First-principles data

crystal  space group  case  measured  method  result
delta-WC  -  +3% uniaxial strain along [11-20]  unstrained WC (P-6m2): band gap = 0 eV (a metal, no gap)  DFT-HSE06  computed band gap 0.0 eV
RuCu3Al  I4mm  -  -  SevenNet-l3i5 (machine-learned potential)  lowest optical phonon at the zone centre (negative if imaginary) 118.8 cm⁻¹